First-principles data

According to GFN1-xTB (tight binding), rutile (TiO2) ((001) plane strained biaxially by +0.75%) has a lowest zone-centre optic mode frequency (negative when imaginary) of -174.0 1/cm.

At the MACE-MPA-0 (machine-learned potential) level, Sn5Si3 (P3m1, trigonal) shows a lowest zone-centre optic mode frequency (negative when imaginary) of 17.11 1/cm.

According to SevenNet-0 (machine-learned potential), BaSrZr2Se6 (P-6m2, hexagonal) has a lowest zone-centre optic mode frequency (negative when imaginary) of -56.90 1/cm.

At the PET-MAD-S 1.6 (machine-learned potential) level, Cu2O (Pn-3m, cubic) (-3% [111] uniaxial strain) shows a lowest zone-centre optic mode frequency (negative when imaginary) of 57.70 1/cm.

At the MACE-MPA-0 (machine-learned potential) level, InGaS2 (I222, orthorhombic) shows a lowest zone-centre optic mode frequency (negative when imaginary) of -70.86 1/cm.

At the PBE level, Mg2SnSiO6 (R3, rhombohedral) ((0001) biaxial strain, ε∥ = +3%, ε⊥ = 0) shows a lowest zone-centre optic mode frequency (negative when imaginary) of 171.6 1/cm, a mean clamped-ion dielectric constant of 3.724, an orientationally averaged refractive index in the long-wavelength limit of 1.930 and a birefringence (ne − no) of -0.136.

At the SevenNet-l3i5 (machine-learned potential) level, PtAg3 (Pm-3m) (+2.25% biaxial strain in the (001) plane, other dimensions held) shows a lowest zone-centre optic mode frequency (negative when imaginary) of 98.07 1/cm.

According to PET-OMat-S (machine-learned potential), In3GaAsBi3 (Pmm2, orthorhombic) has a lowest zone-centre optic mode frequency (negative when imaginary) of 21.31 1/cm.